Calculated properties

## tetragonal Sr2Ca2P2O (I4/mmm, #139)
diffusion Monte Carlo on cohesion (with LDA's fixed nodes, against r2SCAN) results
cohesive energy correction ΔE_coh from diffusion quantum Monte Carlo: -0.16 eV atom⁻¹

## Ba4Si3Br2 (P21/c)
diffusion Monte Carlo on cohesion (with LDA's fixed nodes, against r2SCAN+rVV10) results
cohesive energy correction ΔE_coh from diffusion quantum Monte Carlo: -0.26 eV atom⁻¹

## orthorhombic chlorine trifluoride (Pnma, #62)
diffusion Monte Carlo on cohesion (with LDA's fixed nodes, against r2SCAN+rVV10) results
cohesive energy correction ΔE_coh from diffusion quantum Monte Carlo: -0.26 eV atom⁻¹

## tetragonal phosphonium bromide (P4/nmm, #129)
diffusion Monte Carlo on cohesion (with LDA's fixed nodes, against r2SCAN+rVV10) results
cohesive energy correction ΔE_coh from diffusion quantum Monte Carlo: -0.02 eV atom⁻¹

## CaMgF4 (C2/c)
diffusion Monte Carlo on cohesion (with LDA's fixed nodes, against r2SCAN) results
cohesive energy correction ΔE_coh from diffusion quantum Monte Carlo: -0.08 eV atom⁻¹

## cubic Sc4C3 (I-43d, #220)
diffusion Monte Carlo on cohesion (with LDA's fixed nodes, against r2SCAN) results
cohesive energy correction ΔE_coh from diffusion quantum Monte Carlo: -0.19 eV atom⁻¹

## B1 potassium fluoride
diffusion Monte Carlo on cohesion (with LDA's fixed nodes, against r2SCAN) results
cohesive energy correction ΔE_coh from diffusion quantum Monte Carlo: 0.03 eV atom⁻¹

## CsBaI3 (Pnma)
diffusion Monte Carlo on cohesion (with LDA's fixed nodes, against r2SCAN) results
cohesive energy correction ΔE_coh from diffusion quantum Monte Carlo: 0.14 eV atom⁻¹

## cubic K6SrBr8 (Fm-3m, #225)
diffusion Monte Carlo on cohesion (with LDA's fixed nodes, against r2SCAN) results
cohesive energy correction ΔE_coh from diffusion quantum Monte Carlo: 0.10 eV atom⁻¹

## Mg3Al2Se6 (R-3m)
diffusion Monte Carlo on cohesion (with LDA's fixed nodes, against r2SCAN+rVV10) results
cohesive energy correction ΔE_coh from diffusion quantum Monte Carlo: -0.10 eV atom⁻¹

## cubic NaSr4B3N6 (Im-3m, #229)
diffusion Monte Carlo on cohesion (with LDA's fixed nodes, against r2SCAN) results
cohesive energy correction ΔE_coh from diffusion quantum Monte Carlo: -0.04 eV atom⁻¹

## cubic Cs2KSbBr6 (Fm-3m, #225)
diffusion Monte Carlo on cohesion (with LDA's fixed nodes, against r2SCAN) results
cohesive energy correction ΔE_coh from diffusion quantum Monte Carlo: 0.04 eV atom⁻¹

## Sr3P4 (Fdd2)
diffusion Monte Carlo on cohesion (with LDA's fixed nodes, against r2SCAN+rVV10) results
cohesive energy correction ΔE_coh from diffusion quantum Monte Carlo: -0.32 eV atom⁻¹

## orthorhombic dilithium metasilicate (Cmc21, #36)
diffusion Monte Carlo on cohesion (with LDA's fixed nodes, against r2SCAN) results
cohesive energy correction ΔE_coh from diffusion quantum Monte Carlo: 0.01 eV atom⁻¹

## rhombohedral tellurium disulfide (R-3m, #166)
diffusion Monte Carlo on cohesion (with LDA's fixed nodes, against r2SCAN+rVV10) results
cohesive energy correction ΔE_coh from diffusion quantum Monte Carlo: -0.32 eV atom⁻¹

## orthorhombic chlorine(V) fluoride (Cmc21, #36)
diffusion Monte Carlo on cohesion (with LDA's fixed nodes, against r2SCAN+rVV10) results
cohesive energy correction ΔE_coh from diffusion quantum Monte Carlo: -0.35 eV atom⁻¹

## Sr3Al3N5 (P-1)
diffusion Monte Carlo on cohesion (with LDA's fixed nodes, against r2SCAN) results
cohesive energy correction ΔE_coh from diffusion quantum Monte Carlo: -0.06 eV atom⁻¹

## orthorhombic Ca4NH5 (Immm, #71)
diffusion Monte Carlo on cohesion (with LDA's fixed nodes, against r2SCAN+rVV10) results
cohesive energy correction ΔE_coh from diffusion quantum Monte Carlo: -0.20 eV atom⁻¹

## orthorhombic SrSi6N8 (Imm2, #44)
diffusion Monte Carlo on cohesion (with LDA's fixed nodes, against r2SCAN) results
cohesive energy correction ΔE_coh from diffusion quantum Monte Carlo: 0.04 eV atom⁻¹

## hexagonal strontium chloride hydroxide (P63mc, #186)
diffusion Monte Carlo on cohesion (with LDA's fixed nodes, against r2SCAN) results
cohesive energy correction ΔE_coh from diffusion quantum Monte Carlo: -0.01 eV atom⁻¹

## monoclinic antimonic oxide (C2/c, #15)
diffusion Monte Carlo on cohesion (with LDA's fixed nodes, against r2SCAN+rVV10) results
cohesive energy correction ΔE_coh from diffusion quantum Monte Carlo: -0.07 eV atom⁻¹

## Sb(AsF6)(OH)Cl3 (Pnma)
diffusion Monte Carlo on cohesion (with LDA's fixed nodes, against r2SCAN+rVV10) results
cohesive energy correction ΔE_coh from diffusion quantum Monte Carlo: -0.08 eV atom⁻¹

## rhombohedral potassium hexafluoroarsenate(V) (R-3, #148)
diffusion Monte Carlo on cohesion (with LDA's fixed nodes, against r2SCAN) results
cohesive energy correction ΔE_coh from diffusion quantum Monte Carlo: 0.07 eV atom⁻¹

## tetragonal Rb2K2OBr2 (I4/mmm, #139)
diffusion Monte Carlo on cohesion (with LDA's fixed nodes, against r2SCAN+rVV10) results
cohesive energy correction ΔE_coh from diffusion quantum Monte Carlo: -0.03 eV atom⁻¹

## Al4CO4 (Cmc21)
diffusion Monte Carlo on cohesion (with LDA's fixed nodes, against r2SCAN) results
cohesive energy correction ΔE_coh from diffusion quantum Monte Carlo: -0.02 eV atom⁻¹

## hexagonal SrCaP2 (P-62m, #189)
diffusion Monte Carlo on cohesion (with LDA's fixed nodes, against r2SCAN+rVV10) results
cohesive energy correction ΔE_coh from diffusion quantum Monte Carlo: -0.37 eV atom⁻¹

## rhombohedral Cs2Ca2TeO6 (R-3, #148)
diffusion Monte Carlo on cohesion (with LDA's fixed nodes, against r2SCAN) results
cohesive energy correction ΔE_coh from diffusion quantum Monte Carlo: -0.16 eV atom⁻¹

## Ca4AsCl5 (Cmmm)
diffusion Monte Carlo on cohesion (with LDA's fixed nodes, against r2SCAN) results
cohesive energy correction ΔE_coh from diffusion quantum Monte Carlo: -0.08 eV atom⁻¹

## Ca2H3Cl (P-3m1)
diffusion Monte Carlo on cohesion (with LDA's fixed nodes, against r2SCAN) results
cohesive energy correction ΔE_coh from diffusion quantum Monte Carlo: -0.08 eV atom⁻¹

## triclinic Cs3SbH2 (P-1, #2)
diffusion Monte Carlo on cohesion (with LDA's fixed nodes, against r2SCAN) results
cohesive energy correction ΔE_coh from diffusion quantum Monte Carlo: 0.10 eV atom⁻¹

## C4H12NBr (P4/nmm)
diffusion Monte Carlo on cohesion (with LDA's fixed nodes, against r2SCAN+rVV10) results
cohesive energy correction ΔE_coh from diffusion quantum Monte Carlo: 0.04 eV atom⁻¹

## Sb2TeSe2 (R3m)
diffusion Monte Carlo on cohesion (with LDA's fixed nodes, against r2SCAN+rVV10) results
cohesive energy correction ΔE_coh from diffusion quantum Monte Carlo: -0.12 eV atom⁻¹